First-principles data

a-InGaZnO₄ (cooling rate 270 K/ps), O vacancy (charge +1; the missing O was bonded to 1 In and 3 Zn; nearest metals In at 1.8 Å, Zn at 2.2 Å, Zn at 2.4 Å, Zn at 2.5 Å and Ga at 3.5 Å) by HSE06 (remark: not checked against measurements; a learned potential made the glass; it may ionize in a larger cell) => energy relative to the mean of the two neighbouring charge states (positive if this form is never stable) 1.22 eV
pair of neutral F and Kr atoms in vacuum, lowest electronic state found, relative to the separate atoms by scalar-relativistic Hartree-Fock (remark: not checked against measurements) => interaction energy (0.15 Å apart) 10741.0 eV, interaction energy (0.2 Å apart) 6253.0 eV, interaction energy (0.25 Å apart) 4007.3 eV, interaction energy (0.3 Å apart) 2641.3 eV, interaction energy (0.35 Å apart) 1798.5 eV, interaction energy (0.4 Å apart) 1264.1 eV
gaseous Se(vinyl), name: vinylselenium by binary-encounter-Bethe (BEB) theory on Hartree-Fock orbitals with an ωB97M-V threshold (remark: not checked against measurements) => total electron-impact ionization cross section at 10 eV 0.241 Å², total electron-impact ionization cross section at 12 eV 0.880 Å², total electron-impact ionization cross section at 15 eV 2.14 Å², total electron-impact ionization cross section at 20 eV 4.10 Å², total electron-impact ionization cross section at 30 eV 6.75 Å², total electron-impact ionization cross section at 50 eV 8.67 Å²
the reaction cyclo[C(C(CH3)2)CHCHC(CH2)CHCH]* + O* → cyclo[C(C(CH2)(CH3))CHCHC(CH2)CHCH]* + OH* on Ru(0001) by harmonic transition-state theory on rev-vdW-DF2 (remark: this method missed its lab check on barriers; the barrier may be too low, as DFT didn't follow the whole path) => log10 of the forward rate constant in s⁻¹ (200 °C, per site at unit coverages) -1.1, log10 of the forward rate constant in s⁻¹ (300 °C, per site at unit coverages) 1.4, log10 of the forward rate constant in s⁻¹ (400 °C, per site at unit coverages) 3.2, log10 of the backward rate constant in s⁻¹ (300 °C, per site at unit coverages) 2.8